Crystal; Theory; Nearest-neighbour Mo–Mo spacing (minimum) [Å]
Σ13 (431)[-111] symmetric tilt grain boundary in bcc Mo; DFT (r2SCAN); 2.49